Calculated properties

| Compound | Symmetry | System | Method | Remark | Result |
|---|---|---|---|---|---|
| hcp Ag | P63/mmc | Mo substituting for Ag, 1 in 36 | TM | doubtful: the run may have ended in a false, metastable or unconverged electronic or spin state | DOS within ~0.4 eV of EF 0.413 states/eV per atom; net spin magnetic moment per cell 0.003 μ_B; highest spin magnetic moment among all atomic sites 0.005 μ_B |
| copper antimonide (Cu11Sb3) | Pm, No. 6 | neutral Cu monovacancy (site 4 of 11), 28-atom cell | LDA | - | DOS within ~0.4 eV of EF 0.269 states/eV per atom |
| titanium silicide (Ti10Si7) | P-31m, No. 162 | neutral O at an interstitial site, 34-atom cell | r²SCAN-L | - | DOS within ~0.4 eV of EF 0.624 states/eV per atom |
| 4H-NbSe2 | P-6m2 | Cd substituting for Nb (site 3 of 3), 1 in 12 | GFN1-xTB (tight binding) | - | DOS within ~0.4 eV of EF 1.066 states/eV per atom |
| Fe3Co2Ni7 intermetallic | Pm, No. 6 | Ag on the Ni site (site 3 of 4), 1 in 14 | r2SCAN | - | DOS within ~0.4 eV of EF 0.586 states/eV per atom; spin polarization near the Fermi level -51.63 %; net spin magnetic moment per cell 33.47 μ_B; highest spin magnetic moment among all atomic sites 3.069 μ_B |
| Zr2InGa2 intermetallic | P4/mbm, No. 127 | Al on the Ga site, 1 in 12 | HSE06 | - | DOS within ~0.4 eV of EF 0.359 states/eV per atom |
| V4Mo3Co intermetallic | P4/mmm, No. 123 | Ta on the Mo site (8-fold site), 1 in 12 | r²SCAN+rVV10 | - | DOS within ~0.4 eV of EF 0.828 states/eV per atom; spin polarization near the Fermi level 19.83 %; net spin magnetic moment per cell 5.385 μ_B; highest spin magnetic moment among all atomic sites 1.517 μ_B |
| Pd2Te2SeS | P2_1, No. 4 | - | PBEsol | - | DOS within ~0.4 eV of EF 0.433 states/eV per atom |
| CaNiAgGe | P4/nmm | Ga substituting for Ge, 1 in 8 | r²SCAN+SOC | - | DOS within ~0.4 eV of EF 0.569 states/eV per atom |
| Fe4RhPt | F-43m | - | LDA (VWN) | - | DOS within ~0.4 eV of EF 1.188 states/eV per atom; spin polarization near the Fermi level 23.79 %; highest spin magnetic moment among all atomic sites 2.273 μ_B |
| Zr5AlPb2 intermetallic | C2/c, No. 15 | - | PBEsol | - | DOS within ~0.4 eV of EF 0.958 states/eV per atom |
| Zr4Zn2In5 intermetallic | P2/m, No. 10 | - | HSE06 | - | DOS within ~0.4 eV of EF 0.302 states/eV per atom; isotropic shear modulus μ (Hill approximation) 60.46 GPa; aggregate Young's modulus Y (VRH) 150.2 GPa; ν (Hill average) 0.242; polycrystalline longitudinal sound velocity 4.792 km/s; speed of sound (shear waves, polycrystal) 2.796 km/s |
| strontium gold indium germanide (Sr3AuIn3Ge2) | P31m, No. 157 | neutral Sr monovacancy, 27-atom cell | LDA | - | DOS within ~0.4 eV of EF 0.399 states/eV per atom |
| LaMnAl3 intermetallic | Pm-3m, No. 221 | - | HSE06 | - | DOS within ~0.4 eV of EF 0.254 states/eV per atom |
| lead tin mercury telluride (Pb3Sn2HgTe6) | P-1, No. 2 | Bi on the Te site (next to 3 Pb and 3 Sn), 1 in 18 | r2SCAN | - | DOS within ~0.4 eV of EF 0.289 states/eV per atom |
| molybdenum chromium nitride (Mo7CrN8) | P3m1, No. 156 | Bi on the Mo site (site 3 of 3), 1 in 14 | HSE06 | - | DOS within ~0.4 eV of EF 0.222 states/eV per atom; spin polarization near the Fermi level -44.34 %; net spin magnetic moment per cell 3.752 μ_B; highest spin magnetic moment among all atomic sites 2.368 μ_B |
| molybdenum aluminum nitride (Mo2AlN) | P6_3/mmc, No. 194 | P on the N site, 25% P | BLYP | - | DOS within ~0.4 eV of EF 0.653 states/eV per atom |
| Sc4CS3 | I4/mmm, No. 139 | Se on the S site (site 2 of 2), 1 in 12 | vdW-DF2 | - | DOS within ~0.4 eV of EF 0.389 states/eV per atom |
| ScRuGa3 intermetallic | Pm-3m, No. 221 | Sn on the Ga site (14-fold site), 1 in 18 | MS-PBEl | - | DOS within ~0.4 eV of EF 0.341 states/eV per atom |
| yttrium cobalt telluride (Y7Co2Te2) | Imm2, No. 44 | Se on the Te site (8-fold site), 1 in 6 | PBEsol | - | DOS within ~0.4 eV of EF 0.900 states/eV per atom |
| Zr2MnZn intermetallic | P4/mmm, No. 123 | - | PBEsol | - | DOS within ~0.4 eV of EF 0.912 states/eV per atom |
| mitrofanovite Pt3Te4 | R-3m, No. 166 | Ir on the Pt site (next to 3 Pt and 3 Te), 16.7% Ir | PBEsol | - | DOS within ~0.4 eV of EF 0.392 states/eV per atom |
| hafnium zirconium oxide (HfZrO) | P2/m, No. 10 | - | LDA | - | DOS within ~0.4 eV of EF 0.458 states/eV per atom |
| manganese chromium selenide (Mn4CrSe8) | R-3m, No. 166 | - | r2SCAN | - | DOS within ~0.4 eV of EF 0.306 states/eV per atom; spin polarization near the Fermi level 95.39 %; highest spin magnetic moment among all atomic sites 4.354 μ_B |
| Ti2WAl intermetallic | P4/mmm, No. 123 | Ga on the Al site, 1 in 8 | r2SCAN | - | DOS within ~0.4 eV of EF 0.600 states/eV per atom |
| barium indium gallium germanide (Ba2InGa3Ge4) | P-4m2, No. 115 | Cd on the In site, 1 in 4 | HSE12s | - | DOS within ~0.4 eV of EF 0.273 states/eV per atom |
| strontium ruthenium platinum germanide (Sr2RuPt3Ge4) | P-4m2, No. 115 | Ag on the Pt site (4-fold site), 1 in 9 | r²SCAN+rVV10 | - | DOS within ~0.4 eV of EF 0.424 states/eV per atom |
| TaW7 | Pm-3 | Mn substituting for W (14-fold site), 1.79% Mn | rev-vdW-DF2 | doubtful | DOS within ~0.4 eV of EF 0.507 states/eV per atom |
| TiTaRu6 intermetallic | P4/mmm, No. 123 | neutral Ta-on-Ru antisite defect (next to 8 Ru and 4 Ti), 32-atom cell | PBEsol | - | DOS within ~0.4 eV of EF 1.062 states/eV per atom |
| RhPtPdSn intermetallic | Pmmm, No. 47 | neutral Sn-on-Rh antisite defect, 32-atom cell | r2SCAN | - | DOS within ~0.4 eV of EF 0.548 states/eV per atom |
| Sn2Si7C | R3m, No. 160 | B on the C site, 1 in 4 | r²SCAN+SOC | - | DOS within ~0.4 eV of EF 0.073 states/eV per atom |
| Ta5W3 | P4/mmm | neutral W-on-Ta antisite (site 2 of 3), 32-atom cell | r²SCAN+rVV10 | - | DOS within ~0.4 eV of EF 0.827 states/eV per atom |